A Ga atom (bonded to 5 O at 1.81 to 2.12 Å) in amorphous InGaZnO$_{4}$ cooled from the melt at 270 K/ps (defect-free, quenched sample 4) was studied in LAK on r2SCAN geometries (remark: such values missed their lab check; a learned potential made the glass; the sign means little, as η is near 1), where its ⁷¹Ga C_Q equals 21.1 MHz.